HSE06 predicts that ordered BaSe<sub>0.2</sub>S<sub>0.6</sub>Te<sub>0.2</sub> in Cm has an enthalpy of mixing ΔH<sub>mix</sub> from the I4/m end members Ba<sub>5</sub>Se<sub>4</sub>Te and Ba<sub>5</sub>S<sub>4</sub>Te of 2.602 meV/atom.